First-principles data

ordered Rb<sub>0.5</sub>Li<sub>0.5</sub>SnP in P-3m1, trigonal (gap: HSE06, wavelength: 589, thickness: 500) was studied in r2SCAN with independent particles and HSE06's gap, where its IPA optical dielectric constant equals 10.22.

ScTiB4 in P6/mmm was studied in DFT (r2SCAN), where its volume per atom equals 9 Å3/atom.